First-principles data

Formula & Space group & System & Theory & Result & measured \\
\hline
Mg4CdZnO6 (magnesium cadmium zinc oxide) & P2/m & - & DFT (LDA) & lattice constant a 5.225 Å; unit-cell parameter b 3.007 Å; c lattice constant 7.418 Å; density 5.286 g/cm³; avg. NN distance rNN 2.092 Å; conventional-cell β 90.09 degrees & - \\
Hf3VO8 & C2/m & +3% uniaxial strain along [010], other dimensions held & DFT-PBEsol & avg. NN distance rNN 2.012 Å; shortest Hf–neighbor distance in the first coordination shell 2.063 Å; longest Hf bond length in the first coordination shell 2.139 Å & - \\
Ga2TeSe & R3m & - & PBE+D3(BJ) & softest optical mode frequency at q = 0 (negative if unstable) 49.54 cm^-1 & - \\
TaZr2C2N & P3m1 & - & DFT-PBEsol & mean atomic volume 12 Å³/atom & - \\
intermetallic AgAu2Sn & F-43m & on the lattice of AgPd2Sn & SCAN & DOS within ~0.2 eV of EF 0.213 states/eV per atom; average band velocity magnitude at EF 11.51 10⁵ m/s & - \\
S & P3221 & -3% uniaxial strain along [1-100] & PBE+D3(BJ) & c lattice constant 4.433 Å; density 2.305 g/cm³; avg. NN distance rNN 2.085 Å; shortest S–neighbor distance in the first coordination shell 2.083 Å; longest S bond length in the first coordination shell 2.087 Å; mean lateral strain ε_lat 0.897 % & unstrained S (rhombic α, Fddd): density = 2.07 g/cm³ (293 K) \\
TaNb2N3 & Pmn21 & - & DFT-r2SCAN & longest Nb bond length in the first coordination shell 2.241 Å & - \\
intermetallic TiAl & P-6m2 & +1.6% biaxial strain in the (11-20) plane, other dimensions held & DFT-PBEsol & DOS within ~0.2 eV of EF 1.285 states/eV per atom; average band velocity magnitude at EF 2.887 10⁵ m/s; ΔE vs. the undeformed cell 6.218 meV per atom; half-trace of the in-plane stress tensor (compression negative) 3.777 GPa & - \\